Calculated properties

Task: estimate the vdW-DF-cx result for SrNiCu4 [P-6m2].
Answer: density of states N(E) averaged over approximately EF ± 0.2 eV 0.329 states/eV per atom